Q: What does PBEsol give for ilmenite-type MgSnO3 (space group R-3) (ε_biax = -1.5% in the (0001) plane, all other strains zero)?
A: The harmonic mean of the directional hole effective masses is 1.721 m_e, the energy relative to the unstrained structure is 7.303 meV per atom and the avg. in-plane stress (+ = tension) is -6.621 GPa.

Task: estimate the GLLB-SC result for HfZrSi2O8 (space group Amm2) (at 1.5 GPa).
Answer: harmonic mean of the directional hole effective masses 1.595 m_e

Q: What does vdW-DF2 give for CuSbCl4 (space group P2/m) (remark: doubtful)?
A: The harmonic mean of the directional hole effective masses is 2.190 m_e.

Q: What does BLYP+D3 give for rutile SnO2 (space group P4_2/mnm) (under 8 GPa)?
A: The harmonic mean of the directional hole effective masses is 1.478 m_e.

Task: estimate the GLLB-SC result for beta-Si3N4 (+3% shear, axes [11-20] and [1-100]).
Answer: harmonic mean of the directional hole effective masses 1.171 m_e

Task: estimate the PBE+D3 result for Na6CdBr8 (space group Fm-3m) (remark: doubtful).
Answer: harmonic mean of the directional hole effective masses 1.849 m_e

Q: What does mBJ give for Pb2HfTiO6 (space group Fm-3m) (-1.2% [110] uniaxial strain) (remark: doubtful)?
A: The harmonic mean of the directional hole effective masses is 0.549 m_e.

Task: estimate the PBE+D3(BJ) result for GaS (space group R-3m) (biaxial ε∥ = -1.2%, (0001) plane).
Answer: harmonic mean of the directional hole effective masses 0.400 m_e, energy relative to the unstrained structure 2.884 meV per atom and avg. in-plane stress (+ = tension) -1.638 GPa

Q: What does LDA give for RbLuS2 (space group R-3m) (lattice fixed to that of CsLuS2)?
A: The harmonic mean of the directional hole effective masses is 0.488 m_e.

Q: What does PBE give for Mg5ZnO6 (space group C2/m) (+4.5% shear, axes [001] and [010]) (remark: doubtful)?
A: The harmonic mean of the directional hole effective masses is 1.748 m_e.

Q: What does r2SCAN+D3(BJ) give for MgZnSn2O6 (space group R3) (-1.5% biaxial strain in the (0001) plane)?
A: The harmonic mean of the directional hole effective masses is 2.017 m_e.

Q: What does PBE give for Y2ScAlO6 (space group P4/mmm) (lattice fixed to that of La2ScAlO6)?
A: The harmonic mean of the directional hole effective masses is 1.079 m_e.